triclinic W2TiMoTe8 (P1), bismuth-for-molybdenum substitution (BiMo), 1-in-4 replacement
functional: HSEsol
DOS near EF (about ±0.4 eV): 0.311 states/eV per atom

face-centered cubic Ir, rhenium on a lattice site (ReIr), 1.85% Re-doped
functional: PBEsol
DOS near EF (about ±0.4 eV): 0.860 states/eV per atom

trigonal Ir3Rh5Co8 (P3m1), iron-for-cobalt substitution (FeCo) (site 8 of 8), 12.5% Fe-doped
functional: HSE06
remark: doubtful: the cell isn't fully relaxed
DOS near EF (about ±0.4 eV): 0.502 states/eV per atom
degree of spin polarisation around EF: -21.73 %
total spin magnetic moment of the cell: 23.38 Bohr magnetons
highest spin moment of any atom: 3.403 Bohr magnetons

FeCo4Ir7 (P2/m)
functional: HSEsol
DOS near EF (about ±0.4 eV): 0.558 states/eV per atom
degree of spin polarisation around EF: 10.64 %
highest spin moment of any atom: 3.528 Bohr magnetons
formation energy referenced to the Cmmm phases of Fe5Ir7 and Co5Ir7: -34.59 meV per atom

tetragonal Ti3MnFe2 (P4/mmm), copper-for-manganese substitution (CuMn), 1-in-4 replacement
functional: HSE06
DOS near EF (about ±0.4 eV): 0.231 states/eV per atom
degree of spin polarisation around EF: -3.36 %
total spin magnetic moment of the cell: 0.486 Bohr magnetons
highest spin moment of any atom: 0.806 Bohr magnetons

trigonal La3Bi2Te (P-3m1), neutral tellurium vacancy (VTe), 24 atoms/cell
functional: r²SCAN+SOC
DOS near EF (about ±0.4 eV): 0.497 states/eV per atom

tetragonal Sc7TaAg4Zn4 (I4/mmm), middle dopant–dopant configuration
functional: BEEF-vdW
DOS near EF (about ±0.4 eV): 0.929 states/eV per atom

tetragonal Ca2LaAlN (P4/mmm), neutral calcium vacancy (VCa), 30 atoms/cell
functional: HSEsol+SOC
DOS near EF (about ±0.4 eV): 0.593 states/eV per atom

trigonal Zr3S3Se2Te (P3m1), tantalum-for-zirconium substitution (TaZr) (next to 6 S), 1-in-12 replacement
functional: r²SCAN+rVV10
DOS near EF (about ±0.4 eV): 0.300 states/eV per atom

tetragonal CaPtPdAl2 (P4/nmm), neutral aluminum vacancy (VAl) (5-fold site), 30 atoms/cell
functional: PBEsol
DOS near EF (about ±0.4 eV): 0.452 states/eV per atom

rhombohedral SrTi4O8 (R-3m), hafnium-for-titanium substitution (HfTi) (site 1 of 2), 1-in-8 replacement
functional: r²SCAN+rVV10
DOS near EF (about ±0.4 eV): 0.594 states/eV per atom

trigonal Ti3MoAl2 (P-3m1), neutral aluminum vacancy (VAl), 54 atoms/cell
functional: LDA
DOS near EF (about ±0.4 eV): 0.658 states/eV per atom